DFT results

At the WC level, In4PTe3 (space group Pm-3m) (remark: doubtful: it includes the strain energy of another functional's geometry) shows an enthalpy of mixing ΔH_mix from the Fm-3m end members InTe and InP of 82.98 meV per atom.